Computed values

Task: estimate the r2SCAN+rVV10 result for Rb2SnTe4(100) surface in P2_1/m (remark: perhaps lowered by a distortion).
Answer: surface energy σ 0.15 J m-2

Q: What does r2SCAN give for WRuB4(001) surface in Pmma?
A: The surface energy σ is 2.59 J m-2.

Q: What does r2SCAN give for AgGaGe2P4(102) surface in I-42m?
A: The surface energy σ is 0.69 J m-2.

Q: What does r2SCAN+rVV10 give for Zn2AsBr(102) surface in I-42d?
A: The surface energy σ is 0.54 J m-2.

Q: What does r2SCAN give for BaAgP3(012) surface in P2_12_12_1?
A: The surface energy σ is 0.49 J m-2.

Q: What does PBEsol give for HfBeGa2(100) surface in P4/mmm?
A: The surface energy σ is 1.67 J m-2.

Q: What does r2SCAN give for the (110) surface of Mg5In2Ga in I4/mcm?
A: The surface energy σ is 0.61 J m-2.

Task: estimate the r2SCAN result for La6TiRu2N9(101) surface in Immm.
Answer: surface energy σ 1.29 J m-2

Task: estimate the r2SCAN+rVV10 result for CsNaPdP2(350) surface in Cmcm.
Answer: surface energy σ 0.42 J m-2

Task: estimate the r2SCAN result for π-LuBO3(31-1) surface.
Answer: surface energy σ 0.98 J m-2

Q: What does PBEsol give for Rh2Te(112) surface in Pnma?
A: The surface energy σ is 1.15 J m-2.

Task: estimate the PBEsol result for the (0001) surface of Cs6ZnTl6Ge6 in R-3.
Answer: surface energy σ 0.18 J m-2

Task: estimate the r2SCAN result for the (110) surface of Sc2MgIr2Sb2 in I-42d.
Answer: surface energy σ 1.07 J m-2

Q: What does r2SCAN give for the (211) surface of LiFePtO4 in Imma (remark: may be polar)?
A: The surface energy σ is 1.31 J m-2.

Q: What does r2SCAN give for KBaBi(0001) surface in P6_3/mmc?
A: The surface energy σ is 0.31 J m-2.

Q: What does r2SCAN give for CuAlSi2As4(103) surface in I-42m?
A: The surface energy σ is 0.86 J m-2.